* rutile GeO2 (No. 136), substitutional Ru impurity at the Ge site (Ru_{Ge}), charge +1, spin 3/2, about D2h symmetry, nucleus: Ge with 6 O at 1.87 to 1.95 Å, 3.48 Å from the atom with the most spin, mean of 4 alike: hybrid DFT (HSE06) (remark: the isotropic part lacks core polarization) principal HFCC A(⁷³Ge), smallest in magnitude -0.36 MHz, principal HFCC A(⁷³Ge), intermediate in magnitude -0.38 MHz, principal component of A(⁷³Ge) with the largest absolute value -0.72 MHz
* Ge, substitutional Co (Co_{Ge}), at the measured lattice, charge 0, spin 1/2, about C3v symmetry, nucleus: Ge with 4 Ge at 2.44 to 2.45 Å, 4.01 Å from the atom with the most spin, mean of 3 alike: hybrid DFT (HSE06) (remark: may be spin-contaminated; the isotropic part lacks core polarization) principal HFCC A(⁷³Ge), smallest in magnitude -13.1 MHz, principal HFCC A(⁷³Ge), intermediate in magnitude -14.2 MHz, principal component of A(⁷³Ge) with the largest absolute value -16.5 MHz
* zincblende Si0.5Ge0.5, substitutional Cd impurity at the Si site (Cd_{Si}), an ordered alloy, charge -1, spin 1/2, about Cs symmetry, nucleus: Ge with 4 Si at 2.39 to 2.40 Å, 3.79 Å from the atom with the most spin: hybrid DFT (HSE06) (remark: sensitive to the k-mesh; the isotropic part lacks core polarization) principal HFCC A(⁷³Ge), smallest in magnitude -4.39 MHz, principal HFCC A(⁷³Ge), intermediate in magnitude -4.60 MHz, principal component of A(⁷³Ge) with the largest absolute value -10.7 MHz
* α-Al2O3 (No. 167), Ge–C defect pair (Ge_{Al}–C_{Al}), charge -1, spin 1/2, about C3 symmetry, nucleus: Ge with 3 O at 1.89 Å and 1 C at 1.91 Å, part of the defect and with the most spin: hybrid DFT (HSE06) (remark: this charge is never the stable one; the isotropic part lacks core polarization) principal HFCC A(⁷³Ge), smallest in magnitude -856 MHz, principal HFCC A(⁷³Ge), intermediate in magnitude -856 MHz, principal component of A(⁷³Ge) with the largest absolute value -918 MHz
* monoclinic ZrO2, vacancy–Ge defect pair (V_{O}–Ge_{Zr}), charge +1, spin 1/2, on the O site with 3 Zr at a mean 2.09 Å, about C1 symmetry, nucleus: Ge with 4 O at 1.82 to 2.09 Å, part of the defect and with the most spin: hybrid DFT (HSE06) (remark: this charge is never the stable one; the isotropic part lacks core polarization) principal HFCC A(⁷³Ge), smallest in magnitude -876 MHz, principal HFCC A(⁷³Ge), intermediate in magnitude -878 MHz, principal component of A(⁷³Ge) with the largest absolute value -919 MHz
* β-Si3N4, Ge–C defect pair (Ge_{Si}–C_{Si}), charge -1, spin 1/2, about C1 symmetry, nucleus: Ge with 4 N at 1.81 to 1.88 Å, part of the defect, 3.02 Å from the atom with the most spin: hybrid DFT (HSE06) (remark: the isotropic part lacks core polarization) principal HFCC A(⁷³Ge), smallest in magnitude -74.5 MHz, principal HFCC A(⁷³Ge), intermediate in magnitude -74.6 MHz, principal component of A(⁷³Ge) with the largest absolute value -81.9 MHz